Computed values

Within ωB97M-V/SMD//B3LYP-D4 with no outer waters, [VOF(OH)₃]²⁻ in aqueous solution (distorted square pyramidal, doublet) is found to have a V partial atomic charge (IAO) of 1.43 e, an IAO charge on the F ligand of -0.72 e, a mean IAO partial charge on the OH ligands of -0.63 e, a q_IAO(O_oxo) of -0.81 e, an IAO charge on the most positive H of 0.365 e and a V spin population of 1.07.